formula, symmetry, case, method, remark, result
water-solvated [NbO(O2)(OH)(H2O)3] complex, -, "distorted pentagonal bipyramidal, singlet, ligand bound by 2 O; ligand, in any protonation state: peroxide", ωB97M-V/SMD//B3LYP-D4 with no outer waters, -, lowest Wiberg bond order from Nb to the ligand's O 0.68; highest Wiberg bond order from Nb to the ligand's O 0.69; Nb–oxo bond order (Wiberg) 1.79; WBI(Nb–OH) 0.69; minimum niobium–water Wiberg bond index 0.16; maximum Nb–OH₂ Wiberg bond index 0.32
reaction Si(CH3)2(N(C(CH3)(NCH3))(CH3))* → Si(CH3)(N(C(CH3)(NCH3))(CH3))* + CH3* on Ir(111), -, -, RPBE//rev-vdW-DF2, "only an estimate, as no saddle converged", energy barrier for the surface reaction from the adsorbed initial state 0.60 eV
anatase TiO2 supercell of 8 formula units with 1 Sr substituting for Ti and 2 F for O, -, "most stable of the configurations tested, unstressed P-42m structure, axes as in ideal anatase with a ≤ b, single-domain constant-strain values at 0 K", r2SCAN+rVV10 with PBEsol's Born charges and ε∞, this method missed its lab check, average total (electronic + ionic) dielectric constant 37.6; εa(0) 45.5; b-axis static k value 45.5; c-axis static dielectric constant 21.7
an isolated pair of neutral As and Cs atoms, -, "lowest electronic state found, spin-unrestricted", scalar-relativistic r2SCAN, -, mean-square total spin ⟨S²⟩ at a distance of 1.3 Å 0.00; mean-square total spin ⟨S²⟩ at a distance of 1.4 Å 0.00; mean-square total spin ⟨S²⟩ at a distance of 1.5 Å 0.00; mean-square total spin ⟨S²⟩ at a distance of 1.6 Å 0.00; mean-square total spin ⟨S²⟩ at a distance of 1.8 Å 0.00; mean-square total spin ⟨S²⟩ at a distance of 2 Å 0.00
a-In-Zn-O (cation ratio In:Zn = 1:5), -, "Zn atom (bonded to 4 O; 3.33 Å from the defect) at an O vacancy (charge 0; the missing O was bonded to 1 In and 3 Zn; nearest metals Zn at 1.7 Å, Zn at 1.8 Å, Zn at 2.1 Å, In at 2.2 Å and Zn at 2.9 Å)", HSE06 on r2SCAN geometries, such values missed their lab check; a learned potential made the glass; it may ionize in a larger cell, ⁶⁷Zn quadrupolar coupling constant C_Q 30.2 MHz
free pair of neutral cobalt and strontium atoms, -, "state: lowest found, energy reference: free atoms", scalar-relativistic r2SCAN, not checked against measurements; r2SCAN's free Co atom has a configuration that isn't the lowest in CCSD(T), interatomic potential energy U(r) at r = 0.9 Å 171.3 eV; interatomic potential energy U(r) at r = 1 Å 101.6 eV; interatomic potential energy U(r) at r = 1.1 Å 61.29 eV; interatomic potential energy U(r) at r = 1.2 Å 36.92 eV; interatomic potential energy U(r) at r = 1.3 Å 21.84 eV; interatomic potential energy U(r) at r = 1.4 Å 12.53 eV
structurally rearranged OH-functionalized amorphous Al2O3 surface following OH-to-F ligand exchange at 1.8 nm⁻², -, cell area 1.11 nm², rev-vdW-DF2//r2SCAN+rVV10, one patch of a glass that a learned potential made, "shift of the vacuum level from the unmodified surface, relative to the potential deep in the slab 0.50 eV"
Al3Y, P63/mmc, 0.2 at.% excess Y, PBEsol + transition-state theory with r2SCAN vibrations, the same calculation in r2SCAN missed its lab check on diffusion in compounds; a lower path may exist, "Ea of the formula-unit net-transport diffusivity (not tracer) at 300 °C, ∥ c 1.79 eV; log10[Df.u. (cm² s⁻¹)] for net mass transport, not tracer diffusion, at 100 °C, ∥ c -26.7; log10[Df.u. (cm² s⁻¹)] for net mass transport, not tracer diffusion, at 300 °C, ∥ c -18.2; log10[Df.u. (cm² s⁻¹)] for net mass transport, not tracer diffusion, at 400 °C, ∥ c -15.9"
"fluorinated monoclinic HfO2(-111), with 18.3 F per nm²", -, "ligand transfer F* + AlH(CH3)2 → H* + AlF(CH3)2, which hands H to a top Hf atom (originally bonded to 5 F and 3 O), 1.31 nm² cell", RPBE//r2SCAN+rVV10, "r2SCAN+rVV10 missed its lab check on barriers; a lower path may exist; other bonds change too; the starting site has a lower form; the surface is metastable, as it has a lower form", E(TS) − E(adsorbed state) 1.13 eV; ETS relative to the separated reactants 0.57 eV; ETS − E_products(ads) 1.94 eV; largest cumulative energy rise from any state to a later one on the reaction and desorption pathway 1.13 eV
an isolated pair of neutral Ar and Rh atoms, -, "lowest electronic state found, relative to the separate atoms", scalar-relativistic MP2, not checked against measurements, interatomic potential energy U(r) at r = 0.7 Å 507.9 eV; interatomic potential energy U(r) at r = 0.8 Å 301.6 eV; interatomic potential energy U(r) at r = 0.9 Å 180.8 eV; interatomic potential energy U(r) at r = 1 Å 111.5 eV; interatomic potential energy U(r) at r = 1.1 Å 70.51 eV; interatomic potential energy U(r) at r = 1.2 Å 45.34 eV
"dried amorphous SiO2, with strained, exposed Si and 1.4 free OH per nm²", -, "(tert-butyl)phosphine adsorbed, 1.45 nm² cell", transition-state theory on ωB97M-V//r2SCAN+rVV10, not checked against measurements; one patch of a glass that a learned potential made; the slab has a lower form, activation energy for molecular desorption from the Arrhenius equation at 250 °C 1.07 eV; log10 of the first-order rate constant for molecular desorption in s⁻¹ at 150 °C 4.7; log10 of the first-order rate constant for molecular desorption in s⁻¹ at 250 °C 7.2; log10 of the first-order rate constant for molecular desorption in s⁻¹ at 350 °C 8.8; log10 of the first-order rate constant for molecular desorption in s⁻¹ at 450 °C 9.9
amorphous InGaZnO4 (cooled at 270 K/ps), -, "O atom (bonded to 2 In and 1 Ga; 2.35 Å from the defect) at an O vacancy (charge 0; the missing O was bonded to 1 In, 1 Ga and 2 Zn; nearest metals In at 1.6 Å, Zn at 1.8 Å, Ga at 2.3 Å, Zn at 2.8 Å and Ga at 3.4 Å)", r2SCAN meta-GGA, not checked against measurements; a learned potential made the glass; with the core hole its sign may differ, "ΔEB(O 1s, initial state) with respect to the pristine-film O average 0.02 eV; O 1s binding energy shift in the initial-state approximation, relative to the same atom without the defect 0.28 eV"
BH/W(110), -, -, rev-vdW-DF2, this method missed its lab check, energy of formation from BH3(g) and H2(g) -1.94 eV
β-trisilicon tetranitride, -, "interstitial Fe atom (Fe_{i}), isotropic average, +1 charge state, 3 unpaired spins, electron-phonon scattering not included", r2SCAN + T-matrix and Boltzmann transport, this method missed its lab check on dopants that give free carriers; the defect's scattering is probably a little low; leaves out scattering by the defect's spin or reorientation; this method makes the pure crystal's conductivity far too high; a defect's relative effect may be much too large, defect concentration for a 10% reduction in lattice thermal conductivity at 300 K 1.2e+19 cm⁻³; defect concentration for a 50% reduction in lattice thermal conductivity at 300 K 3.5e+20 cm⁻³
Cl_O defect in a-Ga-Zn-O (Ga/Zn = 2/1), -, "charge -1, as a chloride ion, with two electrons trapped near it, with Cl bonded to Ga at 2.34 Å, Ga at 2.56 Å, Zn at 2.60 Å", r2SCAN meta-GGA, a learned potential made the glass, "highest defect-mode frequency in the harmonic, fixed-host approximation 278 cm⁻¹; AIM charge q(Cl) of that atom -0.68 e"
amorphous In-Ga-Zn oxide (In:Ga:Zn = 3:1:2), -, "In atom (neighbours O at 2.05, 2.06, 2.10 and 2.15 Å; nearest metal Zn at 3.22 Å; 5.03 Å from the defect) at an O vacancy (charge +1; the missing O was bonded to 2 In and 1 Ga; nearest metals In at 1.9 Å, In at 2.1 Å, Ga at 2.3 Å, In at 3.3 Å and In at 3.7 Å)", LAK on r2SCAN geometries, not checked against measurements; a learned potential made the glass; it may ionize in a larger cell; the isotropic part lacks core polarization; this form is never the stable one in HSE06, ¹¹⁵In isotropic hyperfine coupling constant 56.9 MHz; principal ¹¹⁵In hyperfine coupling constant of least magnitude 55.8 MHz; principal value of A(¹¹⁵In) with the second-largest magnitude 56.1 MHz; largest-magnitude principal value of the ¹¹⁵In hyperfine tensor 58.7 MHz
the aqueous equilibrium [Ge(HO2)(OH)3(H2O)] ⇌ [Ge(HO2)(OH)4]⁻ + H⁺, -, "ligand, in any protonation state: peroxide", ωB97M-V/SMD//B3LYP-D4 with 12 explicit outer waters, this method missed its lab check; the method's mean absolute error on like measurements is 1.6 log units, "pK_a at 25 °C 4.7; standard free energy of reaction (ΔG°_r, 25 °C) 27.0 kJ/mol"
Cl/Cu(111) adlayer system with atomic Cl, -, A = 0.9 nm², RPBE//rev-vdW-DF2, at best metastable in rev-vdW-DF2; lies above a mixture of thinner and denser layers in rev-vdW-DF2, "average formation energy per adsorbate with respect to Cl2 gas, 11.1 adsorbates/nm² -0.64 eV"
4H-SiC(0001) slab with one OH adsorbed on each top-layer Si atom, -, "etch step (*C)3Si(OH) + HF(g) + HF(g) → (*C)2SiF(OH) + *CH + HF(g) (HF breaking the Si-C back bond, with a second HF as the proton's relay), in-plane cell area of 0.98 nm²", r2SCAN+rVV10, on the hexagonally stacked one of this polytype's two terraces, zero-point energy term ΔZPE in the reaction barrier from the adsorbed state -0.03 eV; ZPE correction to the transition-state energy relative to the separated reactants 0.13 eV; ΔZPE for co-adsorption of both molecules prior to reaction 0.16 eV; zero-point contribution to ΔE_rxn from separated reactants to separated products 0.11 eV
an extra Sb atom in fluorosilicate glass (SiOF) with 7% F, -, "charge 0, mean over cells", r2SCAN meta-GGA, the glass is a bond-switching model, Bader charge of Sb at the transition state of migration 0.19 e; total magnetization at the diffusion saddle point 3 μB; distance between Sb and the closest neighboring atom in the activated state of migration 2.81 Å; host strain energy at the saddle point of the hop 1.11 eV
"(2×1)-reconstructed Si(100) surface with one Si–OH and one Si–H per dimer, all Si–OH on the same side of the row", -, "F atom (in F4S, which has no bond to the surface; bonded to S; accepting an H bond from O; one of 2 alike) of reacted SF6 (split into F4S (with no bond to the surface) and 2 × F (on Si)), areal coverage of 0.85 per square nanometer", PBEsol ΔSCF on r2SCAN+rVV10 geometries, not checked against measurements; other products may be lower, chemical shift ΔEb of the fluorine 1s binding energy relative to fluorine bonded to sulfur in SF6 vapour -4.93 eV
AlCpCl adsorbed on Al-terminated θ-CuAl2(001), -, -, optB88-vdW//rev-vdW-DF2, the same calculation in rev-vdW-DF2 missed its lab check, "reaction energy to form it from solid aluminum and gaseous CH4, HCl and H2 3.42 eV"
the reaction AlH2F* → AlHF* + H* on Ru(0001), -, -, optB88-vdW//rev-vdW-DF2, the same calculation in rev-vdW-DF2 missed its lab check, energy barrier for the surface reaction from the adsorbed initial state 0.08 eV; transition-state energy relative to the gas-phase reactant -3.28 eV
the third transition state in the aqueous cleavage of the Si-O bond of Si(OH)2F-OSi(OH)3 (a cluster model of SiO2) by water (helped by F⁻), -, "3 further explicit waters, etchant at 1 mol/L, associative path; at this point: Si-O breaks and H transfer", ωB97M-V/SMD//B3LYP-D4, -, WBI of the Si–O bond to the leaving group 0.20; IAO charge on the central Si atom 1.96 e; net atomic charge of the leaving O from IAO population analysis -0.90 e